First-principles data

With GFN1-xTB (tight binding), we obtain for NbMo₂Se₆ (Cm, no. 8) a calculated band gap of 0.00 eV.